First-principles data

Al2Y [Fd-3m], interstitial O; RPBE (remark: not checked against measurements); formation energy relative to that of O's most stable site (extreme Al-rich limit, where a native defect costs no energy): 0.00 eV; formation energy relative to that of O's most stable site (extreme Y-rich limit, where a native defect costs no energy): 0.00 eV; formation energy relative to that of O's most stable site (chemical potentials midway between their two extremes): 0.00 eV